First-principles data

We ran GLLB-SC on KO3RbSn2 in R-3m (+1% biaxial strain in the (0001) plane) and found that its computed smallest direct gap is 2.319 eV.
When Sn3SiC4 in P-43m (+2.4% biaxial strain in the (001) plane) is calculated with HSE06, the computed smallest direct gap is 2.217 eV.